Calculated properties

With optB88-vdW//rev-vdW-DF2, we obtain for SiH3Cl* dissociation into SiH2Cl* and H* on Si-terminated Mo3Si(110) with 7.4 preadsorbed Br atoms per nm² (1.35 nm² cell) (remark: the same calculation in rev-vdW-DF2 missed its lab check on clean surfaces' barriers; the layer rearranges into a higher form than its reference, and a lower one may exist; it binds differently on the clean surface) a coverage-induced shift of the transition-state energy from its clean-surface value, both relative to the gas phase of 1.99 eV.

Calculations on HI* → H* + I* on (CH3)3CN-precovered Mo(110) (2.9 (CH3)3CN/nm²) (1.75 nm² cell) with rev-vdW-DF2 (remark: this method missed its lab check on clean surfaces' barriers; the clean surface was searched harder than the layer; the saddle is mainly another motion than the bond's breaking; the clean surface's cell may differ in width; the clean surface's value is doubtful) yield a coverage-induced shift of the transition-state energy from its clean-surface value, both relative to the gas phase of 0.34 eV.

With RPBE//rev-vdW-DF2, we obtain for NbF5* dissociation into NbF4* and F* on Si-terminated NbSi2(10-12) with 5.2 preadsorbed I atoms per nm² (1.53 nm² cell) (remark: the saddle is mainly another motion than the bond's breaking; it binds differently on the clean surface) a coverage-induced shift of the transition-state energy from its clean-surface value, both relative to the gas phase of -0.30 eV.

With rev-vdW-DF2, we obtain for SiH2I2* dissociation into SiHI2* and H* on Si-terminated CoSi2(111) with 6.3 preadsorbed I atoms per nm² (1.12 nm² cell) (remark: this method missed its lab check on clean surfaces' barriers; the layer has a lower arrangement that the search missed; the clean surface's value is doubtful) a coverage-induced shift of the transition-state energy from its clean-surface value, both relative to the gas phase of 0.60 eV.